Simulation summary

Calculations on the (010) surface of Pd4Te (Fdd2) (9.9 Å film) with PBEsol yield a work function Φ of 4.7 eV.
Calculations on the (010) surface plane of FeIr$_3$Zn$_2$ (Cmmm, No. 65) (6.3 Å film) with r2SCAN yield a work function Φ of 5.1 eV.
With r2SCAN+SOC, we obtain for a Br substitutional on Te (BrTe) (site 3 of 3) in a sheet of HfZr$_2$Se$_3$Te$_3$ (1 in 9) a work function Φ of 4.9 eV.
With v2-sregTM, we obtain for the (11$\bar{2}$0) surface plane of HfZrC (P3m1, No. 156) (8.2 Å film) a work function Φ of 3.3 eV.
Calculations on the (010) surface plane of Sr$_2$PtZn (P2$_1$/m, No. 11) (4.4 Å film) with PBEsol yield a work function Φ of 2.7 eV.
Calculations on the (11$\bar{2}$0) surface plane of La$_4$In$_3$ (R$\bar{3}$, No. 148) (14.6 Å film) with BEEF-vdW yield a work function Φ of 2.9 eV.
Calculations on the (100) surface of SrMg2Sn2 (P4/nmm) (9.5 Å film) with MS-PBEl yield a work function Φ of 3.4 eV.
Calculations on the (101) surface plane of ZrTa$_2$Al$_4$ (I4/mmm, No. 139) (4.2 Å film) with HSE06 yield a work function Φ of 4.5 eV.
With vdW-DF-C09, we obtain for the (010) surface plane of eta-AuSn$_4$ (Ccce, No. 68) (17.6 Å film) a work function Φ of 4.0 eV.
Calculations on the (100) surface plane of TiNi$_2$Al$_5$ (I4/mmm, No. 139) (5.9 Å film) with HSE12s yield a work function Φ of 4.6 eV.
With r2SCAN, we obtain for the (11$\bar{2}$0) surface plane of TiIr$_2$RhAl$_4$ (R$\bar{3}$m, No. 166) (10.7 Å film) (remark: not the ground state) a work function Φ of 4.6 eV.
Calculations on the (110) surface plane of Y$_3$Au$_4$Ga$_2$ (C2/m, No. 12) (8.2 Å film) with PBEsol yield a work function Φ of 3.6 eV.
Calculations on the (11$\bar{2}$0) surface plane of Y$_4$SeS$_2$ (R$\bar{3}$m, No. 166) (9.6 Å film) with BEEF-vdW yield a work function Φ of 3.1 eV.
With LDA, we obtain for the (100) surface plane of CaCu$_2$As$_2$ (P4/nmm, No. 129) (8.2 Å film) a work function Φ of 4.5 eV.
Calculations on a (001)-oriented film of Pd$_2$Au$_5$Ag$_2$ (about 8 Å thick (on the ordered crystal's own axes), with Cu for the outermost Au) with PBEsol yield a work function Φ of 4.5 eV.
Calculations on a free-standing 2D crystal of Bi2Te3-type indium(III) telluride (1 layer) with LDA yield a work function Φ of 5.6 eV.
With HISS, we obtain for the (110) surface plane of Ge$_2$C (I4$_1$/amd, No. 141) (3.7 Å film) a work function Φ of 5.0 eV.
Calculations on the (110) surface plane of SrZrPd$_2$ (P4/mmm, No. 123) (7.2 Å film) with PBEsol yield a work function Φ of 3.0 eV.
With r2SCAN, we obtain for the (001) surface plane of rubidium (I4/mmm, No. 139) (5.3 Å film) a work function Φ of 1.9 eV. In experiments on Rb (Im-3m), the work function is 2.18 eV.
With HSE06, we obtain for a (010)-oriented film of CrPt$_5$ (about 12 Å thick, with Ni for the outermost Pt) (remark: doubtful) a work function Φ of 3.8 eV.
With HSE03, we obtain for the (101) surface of La4PdNi (P4/mcc) (7.1 Å film) a work function Φ of 2.9 eV.
Calculations on the (110) surface of TaO (Pm-3m) (12.8 Å film) with HSE06 yield a work function Φ of 3.2 eV.
Calculations on the (001) surface plane of Ga$_2$Al (P4/mmm, No. 123) (6.1 Å film) with PBEsol yield a work function Φ of 4.6 eV.
With LDA, we obtain for the (111) surface plane of Y$_6$Al$_2$C (Fm$\bar{3}$m, No. 225) (22.1 Å film) a work function Φ of 3.8 eV.